DFT results

WNb2Ba4O12 [R3m, #160], p-type conduction / r²SCAN + SOC (remark: The holes are so heavy that they may hop rather than move in bands, which the calculation assumes) / absolute Seebeck coefficient S(T = 600 K) at doping level N = 1e+18 cm⁻³: 838 μV/K / absolute Seebeck coefficient S(T = 600 K) at doping level N = 1e+19 cm⁻³: 640 μV/K / absolute Seebeck coefficient S(T = 600 K) at doping level N = 1e+20 cm⁻³: 441 μV/K / absolute Seebeck coefficient S(T = 600 K) at doping level N = 1e+21 cm⁻³: 241 μV/K
AgCu2SiF8 [P-1] / r2SCAN meta-GGA / mean vibrational frequency: 293 cm-1 / Debye temperature from the mean phonon frequency: 561 K / widest phononic band gap: 156 cm-1 / phonon zero-point energy EZP: 54.4 meV atom⁻¹ / specific heat cv at 298 K: 0.589 J/(g K)
scheelite WSrO4, p-type conduction / HSE06 + SOC / absolute Seebeck coefficient S(T = 300 K) at doping level N = 1e+18 cm⁻³: 687 μV/K / absolute Seebeck coefficient S(T = 300 K) at doping level N = 1e+19 cm⁻³: 489 μV/K / absolute Seebeck coefficient S(T = 300 K) at doping level N = 1e+20 cm⁻³: 300 μV/K / absolute Seebeck coefficient S(T = 300 K) at doping level N = 1e+21 cm⁻³: 153 μV/K
C6H16Cl2N2O3 [P21, #4] / r²SCAN and r²SCAN+rVV10 / static dielectric constant: 4.7